DFT results

| Crystal | Symmetry | Case | Theory | Remark | Result |
|---|---|---|---|---|---|
| AlB2-type VB2 | P6/mmm | - | PBEsol | - | N(E) within ~0.2 eV of E_F 0.392 states/eV per atom; avg. Fermi velocity v_F 5.067 10⁵ m/s |
| RuRhAl | I4mm, No. 107 | lattice fixed to that of RuCuAl | LAK | - | N(E) within ~0.2 eV of E_F 1.187 states/eV per atom; avg. Fermi velocity v_F 2.616 10⁵ m/s |
| HfZr2Nb2N5 | R3m, No. 160 | at p = 16 GPa | PBE | - | N(E) within ~0.2 eV of E_F 0.340 states/eV per atom |
| Cr3Fe3Ga2C2 | P-4m2, No. 115 | - | PBE | - | N(E) within ~0.2 eV of E_F 0.810 states/eV per atom; spin polarization near the Fermi level -27.90 %; maximum site-projected spin moment 1.365 μB |
| Sr2RuNbO6 | I4/m, No. 87 | -0.75% biaxial strain parallel to (001) | r2SCAN | - | N(E) within ~0.2 eV of E_F 0.283 states/eV per atom; spin polarization near the Fermi level -99.77 %; maximum site-projected spin moment 0.619 μB |
| NiSBr | - | 2D sheet | rSCAN | - | N(E) within ~0.2 eV of E_F 0.588 states/eV per atom |
| MnCoAs4 | P2/m, No. 10 | - | LAK | - | N(E) within ~0.2 eV of E_F 0.323 states/eV per atom; spin polarization near the Fermi level -50.57 %; maximum site-projected spin moment 2.117 μB |
| Ca2Ge | P63/mmc | at 8 GPa | WC | - | N(E) within ~0.2 eV of E_F 0.079 states/eV per atom |
| ScVMo2 | P2/m, No. 10 | - | revPBE | - | N(E) within ~0.2 eV of E_F 1.075 states/eV per atom; avg. Fermi velocity v_F 3.543 10⁵ m/s |
| SiSn | P3m1 | - | vdW-DF2 | - | N(E) within ~0.2 eV of E_F 0.156 states/eV per atom |
| Sn2AsI | Pmc21, No. 26 | - | rev-vdW-DF2 | - | N(E) within ~0.2 eV of E_F 0.201 states/eV per atom |
| TaSi2 | I4/mmm, No. 139 | - | LDA | - | N(E) within ~0.2 eV of E_F 0.275 states/eV per atom; avg. Fermi velocity v_F 7.655 10⁵ m/s |
| BaCaPb2O6 | P4/mmm, No. 123 | - | PBEsol | doubtful | N(E) within ~0.2 eV of E_F 0.116 states/eV per atom |
| MnCo2 | P-3m1, No. 164 | +1% uniaxial strain parallel to [1-100] | r2SCAN | - | N(E) within ~0.2 eV of E_F 1.507 states/eV per atom; avg. Fermi velocity v_F 2.915 10⁵ m/s |
| CrNbS4 | P-6m2 | -1% biaxial strain in the (0001) plane | PBE | doubtful | N(E) within ~0.2 eV of E_F 0.445 states/eV per atom |
| CrN | P-6m2 | - | TPSS | - | N(E) within ~0.2 eV of E_F 0.725 states/eV per atom; avg. Fermi velocity v_F 3.283 10⁵ m/s |